Computed values

With HSE06, we obtain for a neutral Ti monovacancy in TiNb$_4$C$_4$ (I4/m, No. 87) (supercell of 36 atoms) an electronic DOS in a window of about ±0.4 eV centered on the Fermi energy of 0.255 states/eV per atom.